Calculated properties

monoclinic ZrO2 (space group P21/c), W on Zr's site, charge +1, spin 1/2, about C1 symmetry, nucleus: Zr with 7 O at 2.04 to 2.27 Å, 3.33 Å from the atom with the most spin
functional: DD-PBE0 on HSE06 geometries
remark: hardly checked against measurements for such a metal; the isotropic part lacks core polarization
axial ⁹¹Zr hyperfine coupling b (A∥ = a + 2b): -0.58 MHz

HfO4Zr (space group Pc, No. 7), point defect Rh_{Hf}, polar orthorhombic phase, Hf and Zr in alternate (001) planes, charge 0, spin 1/2, about C1 symmetry, nucleus: Zr with 7 O at 2.08 to 2.30 Å, 3.65 Å from the atom with the most spin
functional: PBEsol on HSE06 geometries
remark: hardly checked against measurements for such a metal; the isotropic part lacks core polarization
axial ⁹¹Zr hyperfine coupling b (A∥ = a + 2b): -1.83 MHz